First-principles data

A surface O atom (bonded to 3 La, and to N of the adsorbate; 0.6 Å above the adsorbate-free surface's top heavy atom) beside reacted NF3 (split into NO (with O from the slab, on La and O) and 3 × F (on La)) on bare (0001)-oriented slab of hexagonal La2O3 (adsorbate coverage of 0.83 per nm²) was studied in HSE06 ΔSCF on r2SCAN+rVV10 geometries (remark: its lab check passed, but had no case like this; other products may be lower; a little less sure, as it converged slowly), where its O 1s binding energy (referenced to the vacuum level of the adsorbate-free surface, calibrated to one measured line) equals 536.89 eV.

Within r2SCAN ΔSCF on r2SCAN+rVV10 geometries, an O atom (bonded to O and 2 Zr of the surface) of adsorbed atomic O on bare monoclinic ZrO2(-111) (coverage 0.75 per nm²) (remark: its lab check passed, but had no case like this; less sure, as electrons probably drifted into a level that the hole pulls down) is found to have an O 1s binding energy (referenced to the vacuum level of the adsorbate-free surface, calibrated to one measured line) of 537.50 eV, an O 1s BE shift from the substrate signal of 2.35 eV and a final-state contribution to the O 1s core-level shift relative to the substrate peak of 0.36 eV.

Within r2SCAN ΔSCF on r2SCAN+rVV10 geometries, an O atom (in O2Ru; bonded to Ru, and to 2 Si of the surface) of reacted RuO4 (split into ORu (on Si) and 3 × O (on Si)) on NH2- and H-passivated Si(100)-2×1 (one of each per dimer, NH2 lining one side of the row and H the other) (adsorbate coverage of 0.85 per nm²) (remark: its lab check passed, but had no case like this; other products may be lower) is found to have an O 1s binding energy (referenced to the vacuum level of the adsorbate-free surface, calibrated to one measured line) of 535.70 eV.

Within PBEsol ΔSCF on r2SCAN+rVV10 geometries, an O atom (in C2H7O3Sn; bonded to H and Sn) of the adsorbed product of the step O-Sn(OMe)3* + H2O → O-Sn(OH)(OMe)2* + MeOH (earlier: Sn(OMe)4 monomer binds at O-H and loses OMe as MeOH) on hydroxylated wurtzite ZnO(0001) surface with 5.6 OH per nm² in bridge sites (adsorbate coverage of 0.92 per nm²) (remark: its lab check passed, but had no case like this; the slab has an unscreened polarization field; the slab's own field lowers the top's lines by roughly 0.2 eV against the substrate's; the product may have lower forms) is found to have an O 1s binding energy (referenced to the vacuum level of the adsorbate-free surface, calibrated to one measured line) of 534.90 eV and an O 1s BE shift from the substrate signal of 1.38 eV.

Within r2SCAN ΔSCF on r2SCAN+rVV10 geometries, a surface O atom (bonded to 2 H and Hf; donating an H bond to O; 0.2 Å below the adsorbate-free surface's top heavy atom) beside intact adsorbed RuO4 on hydroxylated m-HfO2(-111) termination (per nm²: 2.3 terminal OH, 2.3 μ-OH, 2.3 H2O) (adsorbate coverage of 0.76 per nm²) (remark: its lab check passed, but had no case like this; a bond of the surface opens) is found to have an O 1s binding energy (referenced to the vacuum level of the adsorbate-free surface, calibrated to one measured line) of 538.33 eV, an O 1s BE shift from the substrate signal of 3.59 eV, an initial-state component of the O 1s binding energy shift with respect to the substrate line of 1.87 eV and a final-state contribution to the O 1s core-level shift relative to the substrate peak of 1.72 eV.

A surface O atom (bonded to 2 Ta, and to Hf of the adsorbate; 1.9 Å below the adsorbate-free surface's top heavy atom) beside the adsorbed product of the step O-H* + O-Hf(NEtMe)3* → (O)2Hf(NEtMe)2* + HNEtMe (earlier: Hf(NEtMe)4 binds at O-H and loses NEtMe as HNEtMe) on amorphous Ta2O5 with 4.7 OH per nm² (coverage 0.79 per nm²) was studied in r2SCAN ΔSCF on r2SCAN+rVV10 geometries (remark: its lab check passed, but had no case like this; one small patch, and a learned potential made the glass; the surface is metastable, as it has a lower form; the product may have lower forms), where its O 1s binding energy (referenced to the vacuum level of the adsorbate-free surface, calibrated to one measured line) equals 535.12 eV, its O 1s BE shift from the substrate signal equals -0.11 eV, its initial-state component of the O 1s binding energy shift with respect to the substrate line equals -0.25 eV and its final-state contribution to the O 1s core-level shift relative to the substrate peak equals 0.14 eV.

Within PBEsol ΔSCF on r2SCAN+rVV10 geometries, an O atom (in C4H10AlO; bonded to C and Al, and to Ir of the surface) of the adsorbed product of the step AlMe2(OiPr) → AlMe(OiPr)* + Me* on clean (111) surface of iridium (adsorbate coverage of 0.98 per nm²) (remark: its lab check passed, but had no case like this; the product may have lower forms) is found to have a BE(O 1s) relative to the Fermi edge with single-line experimental calibration of 531.12 eV.

An O atom (in C4H13N2OTi; bonded to H and Ti; donating an H bond to O) of the adsorbed product of the step O-Ti(NMe2)3* + H2O → O-Ti(NMe2)2(OH)* + HNMe2 (earlier: Ti(NMe2)4 binds at O-H and loses NMe2 as HNMe2) on amorphous InGaZnO4 surface at a coverage of 6.9 OH per nm² (adsorbate coverage of 0.86 per nm²) was studied in HSE06 ΔSCF on r2SCAN+rVV10 geometries (remark: its lab check passed, but had no case like this; one small patch, and a learned potential made the glass; the surface is metastable, as it has a lower form; the product may have lower forms), where its O 1s binding energy (referenced to the vacuum level of the adsorbate-free surface, calibrated to one measured line) equals 535.46 eV and its O 1s BE shift from the substrate signal equals 0.93 eV.

An O atom (bonded to H and O, and to Ga of the surface) of intact adsorbed H2O2 on clean (10-10)-oriented GaN surface (adsorbate coverage of 1.01 per nm²) was studied in PBEsol ΔSCF on r2SCAN+rVV10 geometries (remark: its lab check passed, but had no case like this; at best metastable, as a reacted form is lower; less sure, as electrons probably drifted into a level that the hole pulls down), where its O 1s binding energy (referenced to the vacuum level of the adsorbate-free surface, calibrated to one measured line) equals 539.64 eV.

Within HSE06 ΔSCF on r2SCAN+rVV10 geometries, an O atom (in HO3; bonded to 2 O) of reacted O3 (turned into HO3 (with H from the slab, on Ge)) on Ge(100)-(2×1):H with H–Ge–Ge–H dimers (adsorbate coverage of 0.78 per nm²) (remark: other products may be lower; less sure, as electrons probably drifted into a level that the hole pulls down) is found to have an O 1s binding energy (referenced to the vacuum level of the adsorbate-free surface, calibrated to one measured line) of 538.81 eV.

Within r2SCAN ΔSCF on r2SCAN+rVV10 geometries, an O atom (bonded to Ti of the surface; accepting an H bond from N) of reacted O3 (split into HO2 (with H from the slab, on Ti) and O (on Ti)) on TiN(111) with a complete NH monolayer at the would-be N positions (adsorbate coverage of 1.08 per nm²) (remark: its lab check passed, but had no case like this; an idealized termination; other products may be lower) is found to have a BE(O 1s) relative to the Fermi edge with single-line experimental calibration of 528.70 eV.

An O atom (bonded to 1 Al at 1.86 Å and 2 Hf at 2.03 to 2.08 Å; 3.1 Å from the defect's centre; 2.0 Å into the monoclinic HfO2(001) from the electrode's outer plane) at Si on Ti's site (in the electrode's outer plane) in a stack of monoclinic HfO2(001) between Ti3AlC(001) electrodes was studied in r2SCAN ΔSCF (remark: atoms' shifts narrowly missed their lab check; one small model of the interface; atoms move off their sites; the stack's own moments are left out; the oxide's binding energies are probably too high), where its O 1s XPS peak position in binding energy (EF = 0, calibrated to one measured peak) equals 531.13 eV.

A surface O atom (bonded to Sn, and to Si of the adsorbate; accepting an H bond from O; level with the adsorbate-free surface's top heavy atom) beside the adsorbed product of the step O-H* + SiH3(NiPr2) → O-SiH3* + HNiPr2 on hydroxylated rutile SnO2(110), with 4.7 terminal OH and 4.7 bridging OH per nm² (coverage 0.78 per nm²) was studied in r2SCAN ΔSCF on r2SCAN+rVV10 geometries (remark: its lab check passed, but had no case like this; the product may have lower forms), where its O 1s binding energy (referenced to the vacuum level of the adsorbate-free surface, calibrated to one measured line) equals 536.10 eV, its O 1s BE shift from the substrate signal equals 0.09 eV, its initial-state component of the O 1s binding energy shift with respect to the substrate line equals -0.70 eV and its final-state contribution to the O 1s core-level shift relative to the substrate peak equals 0.79 eV.

An O atom (bonded to C and Si; one of 2 alike) of intact adsorbed Si(OEt)4 on Mo(110), with half a layer of O in threefold hollows (2×1) (coverage 0.89 per nm²) was studied in PBEsol ΔSCF on r2SCAN+rVV10 geometries (remark: its lab check passed, but had no case like this; at best metastable, as a reacted form is lower; the hole is probably overscreened in this small cell), where its BE(O 1s) relative to the Fermi edge with single-line experimental calibration equals 532.73 eV.

Within r2SCAN ΔSCF on r2SCAN+rVV10 geometries, an O atom (bonded to H and C, and to 2 Ta of the surface) of intact adsorbed HCOOH on bare Ta(110) (coverage 0.81 per nm²) is found to have a BE(O 1s) relative to the Fermi edge with single-line experimental calibration of 534.23 eV.

A surface O atom (bonded to H and 2 Al, and to Al of the adsorbate; donating 2 H bonds to O; level with the adsorbate-free surface's top heavy atom; one of 2 alike) beside the adsorbed product of the step O-AlMe2* → O-Al(CH2)* + CH4 (earlier: AlMe3 monomer binds at O-H and loses Me as CH4) on (0001)-oriented α-Al2O3 with its surface hydroxylated to 15.3 bridging OH per nm² (adsorbate coverage of 0.73 per nm²) was studied in PBEsol ΔSCF on r2SCAN+rVV10 geometries (remark: its lab check passed, but had no case like this; the product may have lower forms), where its O 1s binding energy (referenced to the vacuum level of the adsorbate-free surface, calibrated to one measured line) equals 536.04 eV and its O 1s BE shift from the substrate signal equals 1.70 eV.

An O atom (in C10H10LaO3; bonded to 2 O) of the adsorbed product of the step O-La(C5H5)2* + O3 → O-La(C5H5)(C5H5O3)* (earlier: LaCp3 binds at O-H and loses Cp as CpH) on OH-terminated α-cristobalite SiO2(101) bearing 4.9 single Si–OH groups per square nanometer (adsorbate coverage of 0.61 per nm²) was studied in r2SCAN ΔSCF on r2SCAN+rVV10 geometries (remark: its lab check passed, but had no case like this; the product may have lower forms; less sure, as electrons probably drifted into a level that the hole pulls down), where its O 1s binding energy (referenced to the vacuum level of the adsorbate-free surface, calibrated to one measured line) equals 539.40 eV, its O 1s BE shift from the substrate signal equals 1.43 eV and its final-state contribution to the O 1s core-level shift relative to the substrate peak equals -0.86 eV.

A surface O atom (bonded to 2 In, and to Si of the adsorbate; level with the adsorbate-free surface's top heavy atom) beside the adsorbed product of the step O-H* + SiH(NMe2)3 → O-SiH(NMe2)2* + HNMe2 on surface-hydroxylated bixbyite-structured In2O3(111) bearing 3.4 bridge-bonded OH per nm² (adsorbate coverage of 0.56 per nm²) was studied in HSE06 ΔSCF on r2SCAN+rVV10 geometries (remark: its lab check passed, but had no case like this; the product may have lower forms), where its O 1s binding energy (referenced to the vacuum level of the adsorbate-free surface, calibrated to one measured line) equals 534.85 eV and its O 1s BE shift from the substrate signal equals 1.02 eV.

Within PBEsol ΔSCF on r2SCAN+rVV10 geometries, a surface O atom (bonded to 4 Mg, and to C of the adsorbate; 0.3 Å above the adsorbate-free surface's top heavy atom) beside intact adsorbed hexafluorobutadiene on clean (100)-oriented MgO surface (adsorbate coverage of 0.71 per nm²) (remark: its lab check passed, but had no case like this; at best metastable, as a reacted form is lower) is found to have an O 1s binding energy (referenced to the vacuum level of the adsorbate-free surface, calibrated to one measured line) of 537.11 eV and an O 1s BE shift from the substrate signal of 3.07 eV.

Within r2SCAN ΔSCF, an O atom (bonded to 3 Hf at 2.02 to 2.12 Å; 2.2 Å from the defect's centre; 3.8 Å into the monoclinic HfO2(010) from the electrode's outer plane) at an O vacancy (1.9 Å into the monoclinic HfO2(010) from the electrode's outer plane) in a stack of metal-insulator-metal stack (monoclinic HfO2(010), W(110) electrodes, O excess of 5.6 atoms/nm²) (remark: atoms' shifts narrowly missed their lab check; one small model of the interface; the oxide's binding energies are probably too high) is found to have an O 1s XPS peak position in binding energy (EF = 0, calibrated to one measured peak) of 530.69 eV.

Within HSE06 ΔSCF on r2SCAN+rVV10 geometries, a surface O atom (bonded to H and Ti, and to Hf of the adsorbate; 0.5 Å above the adsorbate-free surface's top heavy atom) beside intact adsorbed HfI4 on hydroxyl-covered anatase TiO2(001) with a terminal OH density of 4.7 × 10¹⁴ cm⁻² (adsorbate coverage of 0.78 per nm²) (remark: its lab check passed, but had no case like this; the real surface's full reconstruction is left out) is found to have an O 1s binding energy (referenced to the vacuum level of the adsorbate-free surface, calibrated to one measured line) of 537.63 eV and an O 1s BE shift from the substrate signal of 1.87 eV.

Within PBEsol ΔSCF on r2SCAN+rVV10 geometries, an O atom (bonded to H and C, and to Ga of the surface) of intact adsorbed iPrOH on clean (110)-oriented In0.5Ga0.5As surface (adsorbate coverage of 0.69 per nm²) (remark: its lab check passed, but had no case like this; the alloy is an ordered stand-in) is found to have an O 1s binding energy (referenced to the vacuum level of the adsorbate-free surface, calibrated to one measured line) of 538.03 eV.

An O atom (in CO; bonded to C) of the adsorbed product of the step Ni(CO)4 → Ni(CO)3* + CO* on clean (111) surface of rhodium (adsorbate coverage of 1.01 per nm²) was studied in RPBE ΔSCF on r2SCAN+rVV10 geometries (remark: its lab check passed, but had no case like this; the product may have lower forms), where its BE(O 1s) relative to the Fermi edge with single-line experimental calibration equals 530.34 eV.

Within HSE06 ΔSCF on r2SCAN+rVV10 geometries, an O atom (in a molecule with no bond to the surface; bonded to C and Hf) of intact adsorbed Hf(MeCp)2Me(OMe) on NH2/NH-terminated β-Si3N4(0001) with 6.0 NH2 nm⁻² and 6.0 NH nm⁻² (adsorbate coverage of 0.67 per nm²) (remark: its lab check passed, but had no case like this) is found to have an O 1s binding energy (referenced to the vacuum level of the adsorbate-free surface, calibrated to one measured line) of 535.26 eV.